First-principles data

| Crystal | Space group | Case | Theory | β angle of the conventional unit cell [°] |
|---|---|---|---|---|
| ordered CoTe0.5Se0.5S | P21 | superlattice, 2/2 stacking | DFT (r2SCAN) | 90.53 |